Calculations on one impact of a neutral 50 eV Ar atom on Mo(110), with half a layer of O in threefold hollows (2×1) (incident along the normal, on a line that passes 0.97 Å from Mo 0.1 Å below the top and 1.70 Å from Mo at the top, slab at 0 K, depths below the host's highest atom, negative above it) with r²SCAN molecular dynamics (remark: one trajectory, not a mean) yield a distance of the incident particle from the nearest target atom 0.8 fs into the simulation of 3.75 Å, a distance of the incident particle from the nearest target atom 5 fs into the simulation of 3.28 Å, a distance of the incident particle from the nearest target atom 9.2 fs into the simulation of 2.88 Å, a distance of the incident particle from the nearest target atom 13.4 fs into the simulation of 2.33 Å, a distance of the incident particle from the nearest target atom 17.8 fs into the simulation of 1.78 Å and a distance of the incident particle from the nearest target atom 21.8 fs into the simulation of 1.49 Å.
Calculations on 4-atom Mg nanocluster on adsorbate-free beta-Si3N4(0001) (unreacted with the surface) with r²SCAN+rVV10 (remark: this method missed its lab check; an atom lies within the surface; the surface is metastable, as it has a lower form) yield a total energy difference, heaped or upright configuration minus flat-lying configuration of 2.12 eV.
With PBEsol, we obtain for the band of the bend of OH bonded to Si (mixed with the Si-O stretch of OH bonded to Si; the lower in wavenumber of 2 such; one mode per cell) at the reacting site before the step O-SiHCl2* + H2O → O-SiHCl(OH)* + HCl (earlier: SiHCl3 binds at O-H and loses Cl as HCl) on amorphous SiO2 with 4.1 OH/nm² (1.5 nm² cell) (remark: not checked against measurements; one small patch, and a learned potential made the glass; rough, from few k-points) an IIR per cell (in-plane, x + y) of 32 km/mol.
With r2SCAN, we obtain for a Ga atom (bonded to 4 O; to 5 O without the defect; 2.33 Å from the defect) at interstitial H (charge +1; as a hydroxyl; nearest metals Ga at 2.3 Å, Ga at 2.3 Å, Ga at 2.5 Å, Ga at 2.5 Å and Ga at 3.1 Å) in amorphous Ga2O3 (remark: such values missed their lab check; a learned potential made the glass; the sign means little, as η is near 1) a ⁷¹Ga NMR quadrupolar coupling parameter C_Q of -15.6 MHz and an asymmetry parameter of the nuclear quadrupole interaction of 0.93.
Calculations on a CuInP2S6-type monolayer of CuBiP2Se6 in its polar form (the polar form is taken with its dipole pointing up, doped by two symmetric gates, carriers at 300 K, atoms held fixed, steps are vacuum above minus below, each extrapolated to the plane midway between the outermost atoms) with LDA (remark: not checked against measurements) yield an electrostatic potential step Δφ at a 2D hole density of 10×10¹³ cm⁻² of 301.2 mV, an electrostatic potential step Δφ at a 2D hole density of 3×10¹³ cm⁻² of 319.1 mV, an electrostatic potential step Δφ at a 2D hole density of 1×10¹³ cm⁻² of 323.0 mV, a ΔV (undoped) of 324.6 mV, a potential step at an electron density of 1×10¹³ cm⁻² of 312.8 mV and a potential step at an electron density of 3×10¹³ cm⁻² of 301.9 mV.
With LAK on r²SCAN geometries, we obtain for an O atom (bonded to 3 In and 1 Zn; 3.56 Å from the defect) at an O vacancy (charge 0; the missing O was bonded to 3 In and 1 Zn; nearest metals In at 1.9 Å, Zn at 2.3 Å, In at 2.4 Å, In at 2.5 Å and Zn at 2.8 Å) in amorphous In-Ga-Zn-O (In:Ga:Zn = 2:1:3) (remark: such values missed their lab check; a learned potential made the glass; it may ionize in a larger cell) an electric quadrupole coupling constant C_Q of the O-17 nucleus of 2.26 MHz.
Calculations on diffusion of the interstitial H along the coincidence interface of Si-terminated NiSi2(111) with N-terminated TiN(111) (matched at 7:12 surface cells, rotated by 10.9°, TiN strained by -2.8% and -2.8%) with PBEsol (remark: the same calculation in r2SCAN missed its lab check; an idealized interface) yield an activation energy for migration along [-101] of 0.88 eV, an activation energy for migration along [1-21] of 0.88 eV, a migration barrier along the easiest direction, referenced to bulk of 0.48 eV and a migration barrier in the easiest direction minus the bulk's, plus the segregation energy of -1.16 eV.
Calculations on OH-bearing a-Ta2O5 + 1.6 HCl(ads)/nm² in a rearranged geometry (1.27 nm² cell) with r²SCAN+rVV10 (remark: one patch of a glass that a learned potential made; the starting surface has a lower form) yield a number of broken back bonds per cell of 0.
Calculations on S(i) diffusion in rutile GeO2 (space group P42/mnm) (path: the lowest for long-range travel along one line, charge +2) with r2SCAN (remark: not checked against measurements) yield a migration energy barrier of 2.38 eV.
With PBEsol ΔSCF on r²SCAN geometries, we obtain for an O atom (bonded to 2 Si at 1.62 Å and 1 La at 2.91 Å; bonded to the added La; 3.8 Å into the amorphous SiO2 from the electrode's outer plane) at La on Mo's site (1.6 Å into the amorphous SiO2 from the electrode's outer plane) in a stack of Mo(110)/a-SiO2/Mo(110) MIM structure with 1.8 added oxygen atoms per nm² (remark: atoms' shifts narrowly missed their lab check; one small model of the interface; the stack has a lower, rebuilt form; includes a wider rearrangement of the stack; atoms move off their sites; the oxide's binding energies are probably too high) an O 1s XPS peak position in binding energy (EF = 0, calibrated to one measured peak) of 533.02 eV.
Calculations on gaseous AlMe(NEt2) (name: (diethylamido)(methyl)aluminium) with binary-encounter-Bethe (BEB) theory on G0W0 levels//ωB97X-D3(BJ) (remark: not checked against measurements) yield a total ionization cross section at an incident electron energy of 50 eV of 20.6 Å², a total ionization cross section at an incident electron energy of 70 eV of 21.4 Å², a total ionization cross section at an incident electron energy of 100 eV of 20.4 Å², a total ionization cross section at an incident electron energy of 200 eV of 15.8 Å², a total ionization cross section at an incident electron energy of 500 eV of 9.08 Å² and a total ionization cross section at an incident electron energy of 1000 eV of 5.46 Å².
With HSE06 on r²SCAN geometries, we obtain for an O atom (bonded to 1 In and 2 Ga; 3.03 Å from the defect) at an O vacancy (charge +2; the missing O was bonded to 3 Ga; nearest metals Ga at 1.6 Å, Ga at 2.3 Å, Ga at 3.0 Å, Ga at 3.2 Å and Ga at 3.3 Å) in amorphous In-Ga-Zn-O (In:Ga:Zn = 1:4:1) (remark: such values missed their lab check; a learned potential made the glass; includes a lasting rearrangement of the glass) an electric quadrupole coupling constant C_Q of the O-17 nucleus of 4.77 MHz.
With rev-vdW-DF2, we obtain for Nb(cyclo[CCHCHCHCH]) adsorbed on Si-terminated NbSi2(10-12) precovered with 15.6 Si per nm² (1.53 nm² cell) (remark: the surface itself rearranges; the layer rearranges into a lower form than its reference; the layer has a lower arrangement that the search missed; the layer is metastable) a shortest Nb–Si bond length between adsorbate and surface of 2.54 Å, a shortest C–Si bond length between adsorbate and surface of 1.88 Å, a maximum Nb-C bond length within the adsorbate of 2.45 Å and a longest intra-adsorbate C-C bond length of 1.45 Å.
Calculations on a supported Re_5 cluster on bare TiC(100) (lowest heaped or upright form) with r²SCAN+rVV10 yield a shortest Re-Re distance in the cluster of 2.48 Å, a minimum distance to surface C atoms of 1.93 Å, a cluster net charge from Bader analysis of 0.48 e, a ms of the cluster (Hirshfeld, net) of 2.3 μB and an adhesion energy relative to the free cluster frozen in its supported geometry (positive = bound) of 14.03 eV.
With rev-vdW-DF2 with HSE06 band edges, we obtain for Gd on Al's site in rhombohedral LaAlO3 (space group R-3c) (with the pure elements as reservoirs) (remark: not converged with the cell's size; the guest's 4f shell is frozen; not checked against measurements) a defect formation energy at mid-gap of 3.05 eV and a most stable charge state with the Fermi level at midgap of 0.00 e.
With r²SCAN with half a core hole, we obtain for the O atom (of those within 4 Å) whose 1s level changes most at an O vacancy (charge 0) in amorphous In-Zn mixed oxide with a molar In-to-Zn ratio of 1:2 (remark: such values missed their lab check; a learned potential made the glass; some sites may ionize in a larger cell; some sites aren't minima in HSE06; some sites include a lasting rearrangement of the glass) a centre of gravity of the oxygen K-edge absorption spectrum in the range 528–548 eV (broadened by 1 eV, calibrated to the experimental ZnO peak), mean for the 3 sites with 1 In and 2 Zn nearest neighbours of 538.63 eV, a centre of gravity of the oxygen K-edge absorption spectrum in the range 528–548 eV (broadened by 1 eV, calibrated to the experimental ZnO peak), mean for the 9 sites with 1 In and 3 Zn nearest neighbours of 538.66 eV, an E_onset(defect) − E_onset(defect-free) for the O K edge of the same atom, averaged over 26 sites of -0.38 eV, an O K-edge XANES onset shift vs. the same atom without the defect (min of 26 sites) of -1.05 eV, an O K-edge absorption onset shift relative to the same atom without the defect, maximum over 26 sites of 0.17 eV and a 1σ dispersion of the change in onset position of the oxygen K absorption edge over 26 sites of 0.30 eV.